{"compound": "InGa2AlAs4", "space_group": "I-42m, #121", "method": "r²SCAN", "volume per atom [Å³ per atom]": 24.1}
{"compound": "L12 TiAl3", "system": "-0.5% axial strain in the [110] direction", "method": "r²SCAN", "volume per atom [Å³ per atom]": 15.4}
{"compound": "Mn3Co4Si", "space_group": "I4/mmm, #139", "method": "LDA", "DOS near E_F (about ±0.2 eV) [states/eV per atom]": 0.624, "spin polarization near E_F [%]": 89.83, "maximum site-projected spin moment [μB]": 2.699}
{"compound": "Te2Se", "space_group": "R3m, #160", "system": "under biaxial strain of +2.4% in the (0001) plane", "method": "evGW@r²SCAN", "calculated smallest direct gap [eV]": 0.809}
{"compound": "K5AuO2S", "space_group": "P4/mmm", "method": "HSE06", "calculated smallest direct gap [eV]": 2.791}
{"compound": "Ga4Te2SeS", "space_group": "R3m, #160", "method": "HSE06+D3", "remark": "without LO-TO splitting", "maximum zone-center phonon frequency (no LO-TO splitting) [1/cm]": 307}
{"compound": "Y2InSe", "space_group": "R-3m, #166", "method": "PBEsol", "bulk elastic modulus [GPa]": 69}
{"compound": "HfV2In4", "space_group": "I4/mmm, #139", "method": "HSE06", "volume per atom [Å³ per atom]": 19.1}
{"compound": "Nb2C", "space_group": "P-3m1", "method": "rev-vdW-DF2", "DOS near E_F (about ±0.2 eV) [states/eV per atom]": 0.459, "average v_F [10⁵ m/s]": 2.960}
{"compound": "chalcopyrite AgInS2", "space_group": "I-42d, #122", "method": "mTASK", "calculated smallest direct gap [eV]": 1.706, "experiment": "band gap = 1.87 eV (tetragonal chalcopyrite)"}
{"compound": "CdZn4Se5", "space_group": "R3m, #160", "system": "ε_biax = -2.25% in the (0001) plane, all other strains zero", "method": "PET-MAD-S 1.6 (machine-learned potential)", "remark": "without LO-TO splitting", "maximum zone-center phonon frequency (no LO-TO splitting) [1/cm]": 252}
{"compound": "MgNi2Al", "space_group": "P4/mmm, #123", "system": "+2.25% axial strain in the [110] direction", "method": "PBEsol", "lowest zone-center optical phonon frequency (negative if imaginary) [1/cm]": 165.7}
{"compound": "Cu3AgCl4", "space_group": "I-42m, #121", "system": "ε_biax = +1.6% in the (001) plane, all other strains zero", "method": "r²SCAN", "E_strained − E_unstrained [meV per atom]": 3.379, "average in-plane stress (tensile positive) [GPa]": 1.563}
{"compound": "Al6PAs4Sb", "space_group": "Pmm2, #25", "system": "in the unit cell of Ga6PAs4Sb", "method": "PBEsol", "calculated VBM–CBM gap [eV]": 0.90}
{"compound": "wurtzite MgSe", "space_group": "P6_3mc, #186", "system": "under biaxial strain of +1% in the (0001) plane", "method": "PBEsol", "lowest zone-center optical phonon frequency (negative if imaginary) [1/cm]": 56.21, "average electronic part of the relative permittivity": 4.761, "direction-averaged n(0)": 2.182, "extraordinary minus ordinary refractive index": 0.034, "experiment": "unstrained MgSe (phase not stated): refractive index = 2.44 (at 589 nm); unstrained MgSe (rock-salt, Fm-3m): electronic permittivity = 5.95"}
{"compound": "SnSTe", "space_group": "P2_1/c, #14", "method": "rVV10", "formation energy per atom [eV atom⁻¹]": -0.22}